First-principles data

At the r2SCAN, of the electrons alone, at long wavelengths level, V2O5 in C2 shows an optical index n of 2.618 and a birefringence Δn of 0.036. Experimentally, V2O5 (Pmmn) has a refractive index of 2.42. According to HSE06, of the electrons alone, at long wavelengths, K2AuAs in Cmcm has an optical index n of 2.467 and a birefringence Δn of 0.629. According to r2SCAN, of the electrons alone, at long wavelengths, Y2O2(SO4) in C2/c has an optical index n of 1.873 and a birefringence Δn of 0.082. At the r2SCAN, of the electrons alone, at long wavelengths level, KNa2(IO3)3 in P3c1 shows an optical index n of 1.801 and a birefringence Δn of 0.098. At the r2SCAN, of the electrons alone, at long wavelengths level, Na2Sr2Ti4VSi2O16(PO4) in C2 shows an optical index n of 2.038 and a birefringence Δn of 0.245. According to r2SCAN, of the electrons alone, at long wavelengths, Li2ScZrN3 in R3m has an optical index n of 2.722 and a birefringence Δn of 0.452. According to r2SCAN, of the electrons alone, at long wavelengths, NaMgPO4 in P21 has an optical index n of 1.512 and a birefringence Δn of 0.006. At the r2SCAN, of the electrons alone, at long wavelengths level, monoclinic LaPO4 shows an optical index n of 1.829 and a birefringence Δn of 0.059. In the lab, it shows a refractive index of 1.785 (monazite, at 589 nm, least principal value). At the r2SCAN, of the electrons alone, at long wavelengths level, Li3CuCl4 in Pm-3m shows an optical index n of 1.886 and a birefringence Δn of 0.000. According to r2SCAN, of the electrons alone, at long wavelengths, Zr3TiO8 in Fmm2 has an optical index n of 2.293 and a birefringence Δn of 0.149. According to r2SCAN, of the electrons alone, at long wavelengths, Li2MgGeO4 in C2/m has an optical index n of 1.826 and a birefringence Δn of 0.053. According to r2SCAN, of the electrons alone, at long wavelengths, CaCo2PtO6 in Cmcm has an optical index n of 2.348 and a birefringence Δn of 0.778. According to PBE, of the electrons alone, at long wavelengths, NaTlPtS2 in Cmc21 has an optical index n of 3.173 and a birefringence Δn of 0.759. According to r2SCAN, of the electrons alone, at long wavelengths, CsI2Br in Pnma has an optical index n of 2.024 and a birefringence Δn of 0.579. According to r2SCAN, of the electrons alone, at long wavelengths, Ba2ScO3F in I4mm has an optical index n of 1.917 and a birefringence Δn of 0.042. At the r2SCAN, of the electrons alone, at long wavelengths level, KSn2F5 in P3 shows an optical index n of 1.719 and a birefringence Δn of 0.108. At the r2SCAN, of the electrons alone, at long wavelengths level, zinc-blende CdTe shows an optical index n of 2.743 and a birefringence Δn of 0.000. As measured, it has a refractive index of 2.69 (at 5000 nm). According to r2SCAN, of the electrons alone, at long wavelengths, Rb4WO5 in C2 has an optical index n of 1.693 and a birefringence Δn of 0.110. At the r2SCAN, of the electrons alone, at long wavelengths level, RbNi2Se3 in R-3m shows an optical index n of 3.532 and a birefringence Δn of 1.853. At the r2SCAN, of the electrons alone, at long wavelengths level, Ba2CaBr6 in Immm shows an optical index n of 1.779 and a birefringence Δn of 0.005. At the r2SCAN, of the electrons alone level, KAuS in Pmma shows an optical index n of 2.147. At the r2SCAN, of the electrons alone level, baddeleyite-type NbON in P21/c shows an optical index n of 3.066 and a birefringence Δn of 0.316. At the r2SCAN, of the electrons alone, at long wavelengths level, NaBeBO3 in P63/m shows an optical index n of 1.578 and a birefringence Δn of 0.098. At the r2SCAN, of the electrons alone, at long wavelengths level, CsPbBiS3 in P3m1 shows an optical index n of 2.839 and a birefringence Δn of 0.588. At the r2SCAN, of the electrons alone, at long wavelengths level, KCd6(P3O10)(P2O7)2 in P21/m shows an optical index n of 1.701 and a birefringence Δn of 0.026. At the r2SCAN, of the electrons alone level, KAg2SbS4 in I-42m shows an optical index n of 2.432 and a birefringence Δn of 0.214. According to r2SCAN, of the electrons alone, at long wavelengths, KNaSiF6 in R3 has an optical index n of 1.341 and a birefringence Δn of 0.001. According to r2SCAN, of the electrons alone, at long wavelengths, Li6MgBr6Cl2 in Cm has an optical index n of 1.610 and a birefringence Δn of 0.013. According to r2SCAN, of the electrons alone, at long wavelengths, Na3Sc(BO3)2 in P21/c has an optical index n of 1.696 and a birefringence Δn of 0.102. According to r2SCAN, of the electrons alone, at long wavelengths, NaAuTe in Cmme has an optical index n of 2.512 and a birefringence Δn of 1.050. At the r2SCAN, of the electrons alone, at long wavelengths level, Mg2TaN3 in Cmc21 shows an optical index n of 2.212 and a birefringence Δn of 0.083. At the r2SCAN, of the electrons alone, at long wavelengths level, cubic spinel CuIn5S8 shows an optical index n of 2.740 and a birefringence Δn of 0.000.